Formula; Symmetry; Method; Result
Pb2Sn2Sb2Te; R-3m; r2SCAN; "width of the photon-energy range with indefinite permittivity 0.00 eV; C* value in CIELAB colour space 1; CIE L* 91; CIELAB a* -1; b* -1; smallest principal value of ħω_p 1.99 eV"
NaCu2; Fd-3m; r2SCAN; "width of the photon-energy range with indefinite permittivity 0.00 eV; C* value in CIELAB colour space 4; CIE L* 85; CIELAB a* 2; b* 4; smallest principal value of ħω_p 5.87 eV"
Ag6GeO4(SO4); I41/amd; r2SCAN; "width of the photon-energy range with indefinite permittivity 0.00 eV; C* value in CIELAB colour space 3; CIE L* 51; CIELAB a* 0.00; b* -3; solar absorptance of a flat surface 82 %"
zirconium monoarsenide; Fm-3m; r²SCAN+rVV10; "width of the photon-energy range with indefinite permittivity 0.00 eV; C* value in CIELAB colour space 4; CIE L* 68; CIELAB a* -3; b* -4; smallest principal value of ħω_p 6.17 eV"
BSb3N; P-3; r2SCAN; "width of the photon-energy range with indefinite permittivity 0.00 eV; C* value in CIELAB colour space 6; CIE L* 83; CIELAB a* 0.00; b* -6; smallest principal value of ħω_p 0.00 eV"